{"compound": "amorphous In-Ga-Zn-O (In:Ga:Zn = 2:1:3)", "system": "Ga atom (bonded to 5 O at 1.90 to 2.00 Å), defect-free, quenched sample 3", "method": "LAK on r2SCAN geometries", "remark": "such values missed their lab check; a learned potential made the glass", "quadrupole coupling C_Q of ⁷¹Ga [MHz]": 22.4}
{"compound": "amorphous InGaZnO4 quenched at 3 K/ps", "system": "Ga atom (bonded to 4 O; 3.71 Å from the defect) at an O vacancy (charge +2; the missing O was bonded to 2 Ga and 2 Zn; nearest metals Ga at 2.1 Å, Zn at 2.2 Å, Zn at 2.3 Å, Ga at 2.4 Å and In at 3.4 Å)", "method": "DFT-r2SCAN", "remark": "such values missed their lab check; a learned potential made the glass", "quadrupole coupling C_Q of ⁷¹Ga [MHz]": 18.7, "field-gradient asymmetry η": 0.49}
{"compound": "a-Ga-Zn-O (cation ratio Ga:Zn = 5:1)", "system": "Ga atom (bonded to 5 O; 2.68 Å from the defect) at interstitial H (charge -1; as a hydroxyl; nearest metals Ga at 2.5 Å, Zn at 2.6 Å, Ga at 2.7 Å, Zn at 2.8 Å and Ga at 3.0 Å)", "method": "HSE06 on r2SCAN geometries", "remark": "such values missed their lab check; a learned potential made the glass; metals trap two of the electrons", "quadrupole coupling C_Q of ⁷¹Ga [MHz]": -19.4}
{"compound": "Ga2O3 (amorphous)", "system": "Ga atom (bonded to 4 O at 1.83 to 1.86 Å), defect-free, quenched sample 7", "method": "r2SCAN with semicore states", "remark": "such values missed their lab check; a learned potential made the glass", "quadrupole coupling C_Q of ⁷¹Ga [MHz]": 15.8}
{"compound": "a-In-Ga-O (cation ratio In:Ga = 1:2)", "system": "Ga atom (bonded to 4 O at 1.83 to 1.86 Å), defect-free, quenched sample 3", "method": "LAK on r2SCAN geometries", "remark": "such values missed their lab check; a learned potential made the glass", "quadrupole coupling C_Q of ⁷¹Ga [MHz]": 5.1}
{"compound": "a-Ga-Zn-O (cation ratio Ga:Zn = 2:1)", "system": "Ga atom (bonded to 5 O at 1.85 to 2.03 Å), defect-free, quenched sample 7", "method": "r2SCAN with semicore states", "remark": "such values missed their lab check; a learned potential made the glass", "quadrupole coupling C_Q of ⁷¹Ga [MHz]": 16.6}
{"compound": "a-Ga-Zn-O (cation ratio Ga:Zn = 1:1)", "system": "Ga atom (bonded to 3 O and 2 H; to 4 O without the defect; 1.87 Å from the defect) at an O vacancy holding two H (charge 0; as two H on metals; the missing O was bonded to 2 Ga and 1 Zn; nearest metals Ga at 1.8 Å, Ga at 1.9 Å, Zn at 2.4 Å, Zn at 2.6 Å and Ga at 3.4 Å)", "method": "DFT-r2SCAN", "remark": "such values missed their lab check; a learned potential made the glass; includes a lasting rearrangement of the glass", "quadrupole coupling C_Q of ⁷¹Ga [MHz]": 34.6, "field-gradient asymmetry η": 0.60}
{"compound": "amorphous In-Ga oxide (In:Ga = 1:5)", "system": "Ga atom (bonded to 5 O at 1.92 to 2.03 Å), defect-free, quenched sample 6", "method": "r2SCAN with semicore states", "remark": "such values missed their lab check; a learned potential made the glass; the sign means little, as η is near 1", "quadrupole coupling C_Q of ⁷¹Ga [MHz]": 18.3}
{"compound": "amorphous In-Ga-Zn-O (In:Ga:Zn = 2:3:1)", "system": "Ga atom (bonded to 4 O; 3.95 Å from the defect) at an O vacancy holding one H (charge -1; as H on metal; the missing O was bonded to 1 In, 1 Ga and 1 Zn; nearest metals In at 1.8 Å, Zn at 2.1 Å, Ga at 2.3 Å, In at 3.2 Å and In at 3.3 Å)", "method": "DFT-r2SCAN", "remark": "such values missed their lab check; a learned potential made the glass; it may ionize in a larger cell; metals trap two of the electrons, and in HSE06 such forms are almost never as stable as charge +1; includes a lasting rearrangement of the glass", "quadrupole coupling C_Q of ⁷¹Ga [MHz]": 19.9, "field-gradient asymmetry η": 0.46}
{"compound": "a-In-Ga-O (cation ratio In:Ga = 1:1)", "system": "Ga atom (bonded to 4 O; 3.79 Å from the defect) at interstitial H (charge +1; as a hydroxyl; nearest metals In at 2.5 Å, In at 2.6 Å, In at 2.7 Å, Ga at 2.8 Å and Ga at 2.8 Å)", "method": "DFT-r2SCAN", "remark": "such values missed their lab check; a learned potential made the glass; includes a lasting rearrangement of the glass", "quadrupole coupling C_Q of ⁷¹Ga [MHz]": -17.7, "field-gradient asymmetry η": 0.64}
{"compound": "amorphous In-Ga-Zn-O (In:Ga:Zn = 1:4:1)", "system": "Ga atom (bonded to 4 O; 3.81 Å from the defect) at an O vacancy holding one H (charge -1; as H on metal; the missing O was bonded to 1 In and 2 Ga; nearest metals Ga at 1.8 Å, Ga at 2.0 Å, In at 2.5 Å, Zn at 3.3 Å and Ga at 3.4 Å)", "method": "LAK on r2SCAN geometries", "remark": "such values missed their lab check; a learned potential made the glass; it may ionize in a larger cell; metals trap two of the electrons, and in HSE06 such forms are almost never as stable as charge +1", "quadrupole coupling C_Q of ⁷¹Ga [MHz]": 12.8}